Calculated properties

compound; case; theory; remark; ¹⁷O C_Q [MHz]; asymmetry parameter of the nuclear quadrupole interaction
amorphous InGaZnO4 of low density (5.24 g/cm³); "O atom (bonded to 2 In and 2 Zn; 3.50 Å from the defect) at interstitial H (charge +1; as a hydroxyl; nearest metals Zn at 2.4 Å, Zn at 2.5 Å, In at 2.7 Å, Ga at 3.5 Å and In at 3.6 Å)"; r2SCAN meta-GGA; "such values missed their lab check; a learned potential made the glass"; 1.74; 0.62